Simulation summary

With r2SCAN ΔSCF, we obtain for an O atom (neighbours Ga at 1.87 Å (which has 4 O), Ga at 2.04 Å (4 O), In at 2.16 Å (4 O); 1.81 Å from the defect) at an O vacancy (charge +2; the missing O was bonded to 3 In and 1 Ga; nearest metals Ga at 2.1 Å, In at 2.3 Å, In at 2.6 Å, In at 2.6 Å and Ga at 3.3 Å) in low-density amorphous InGaZnO4 (5.53 g/cm³) (remark: not checked against measurements; a learned potential made the glass; includes a lasting rearrangement of the glass; without the cell's charged background, about 0.2 eV higher per unit of positive charge) an O 1s chemical shift in binding energy, referenced to the average of all O sites in the defect-free film of 0.81 eV.